Computed values

Q: What does r²SCAN's bands fitted to HSE06's (with spin-orbit coupling) give for beryllium telluride (BeTe) in F-43m, #216 (temperature: 600, bands: hse06, carriers: electrons, doping: 19)?
A: The E_g of the adopted band structure in HSE06 with spin-orbit interaction is 2.36 eV.

Task: estimate the DFT-r2SCAN result for the (100) facet of AlCa3As3 in Pnma, #62.
Answer: E_vac − E_VBM 3.5 eV